Computed values

crystal & symmetry & theory & remark & formation energy referenced to the P$\bar{4}$3m phases of Ca$_4$SiBr$_4$ and Ca$_4$SiI$_4$ [meV/atom] \\
\hline
Ca$_4$SiI$_3$Br & #215 & PET-OMAD-S (machine-learned potential) & doubtful: the cell and its end members may not have kept one structure & -6.907 \\